Calculations on a sheet of Hf2ZrS6 with HSE06@PBE yield a computed minimum direct energy gap of 2.247 eV. With PBE+D3, we obtain for ordered Cd0.5Zn0.5Te (R3m, no. 160) a computed minimum direct energy gap of 0.667 eV.